K2TaNbO6 [Fm-3m]; GGA-PBEsol; energy of formation -2.7 eV per atom
Mg3MoO6 [C2/m]; DFT-LDA; calculated band gap 1.7 eV
Ta5WCo4 [P4/mmm]; r2SCAN+rVV10 (remark: doubtful: a missing or small moment may come from starting with too little spin, or none); density of states within about 0.2 eV of the Fermi level 1.047 states/eV per atom
Cd4BeS5 [I-4m2]; GGA-PBEsol (remark: without LO-TO splitting); top optical phonon 499 cm⁻¹
CrNi5 [P4/mmm]; mBEEF (remark: doubtful: it includes the strain energy of another functional's geometry); energy of formation 0.1 eV per atom
PtNi3Cu2 [P-3m1]; HSEsol; net moment 0.5 μB per atom
GdCoPbSi2 [Ama2]; PET-OMat-S (machine-learned potential); bulk modulus 89 GPa
MoTlOF2 [Imma], Imma order; BLYP (remark: doubtful: it includes the strain energy of another functional's geometry); energy of formation -1.8 eV per atom
Nb5Mn4Ru [P4/mmm]; SevenNet-0 (machine-learned potential); volume 15 Å³ per atom
WCu7 [Fm-3m], on the lattice of WRh7; r²SCAN (remark: doubtful); net moment 0.3 μB per atom
Zr3Nb2C4 [C2/m]; PET-MAD-S 1.6 (machine-learned potential); lowest optical phonon at the zone centre (negative if imaginary) 154.9 cm⁻¹
CO2-III [Cmce], at 8 GPa; OFR2; hole mass (harmonic mean over directions) 2.052 m_e
SrAuTeF [P4/nmm]; mBEEF; volume 22 Å³ per atom
C6H14AgN4O12 [P-1]; rVV10; volume 9 Å³ per atom
SrPd2CdAl [I-4m2]; r²SCAN; density 6.771 g/cm³; mean distance to the nearest neighbour 2.787 Å; mean distance from the Cd site to its 4 nearest neighbours 2.647 Å
γ′-U2Mo; r2SCAN+SOC (remark: doubtful: it includes the strain energy of another functional's geometry); energy of formation 0.1 eV per atom
YHfPt2 [P4/mmm]; GGA-PBEsol; mean Fermi velocity 4.560 10⁵ m/s
Al2TeS [P4/mmm]; r²SCAN; energy of formation -0.3 eV per atom
InGaMgO4 [R3m]; DFT-LDA; mean electron mass 0.24 electron masses
Ce3Pt4Ge2Si2 [Immm]; GGA-PBEsol; lattice constant a 3.987 Å; lattice constant b 4.191 Å; lattice constant c 25.08 Å; density 11.11 g/cm³; mean distance to the nearest neighbour 2.600 Å; shortest distance from Ge to its first shell of neighbours 2.460 Å
C54H58Si2 [P-1]; DFT-LDA (remark: doubtful: it includes the strain energy of another functional's geometry); energy of formation -0.1 eV per atom
SrLa4Mg [P4/mmm]; WC; calculated band gap 0.0 eV
C16H4Cl4N4 [P-1]; DSH; calculated band gap 3.2 eV
Sr3GeO [Pnma], -0.75% biaxial strain in the (001) plane; r²SCAN; longest distance from O to its first shell of neighbours 2.566 Å; strain normal to the (001) plane 0.482 %